## KBeP (Pnma, no. 62)
DFT-HSE06 results
theoretical least direct gap: 2.95 eV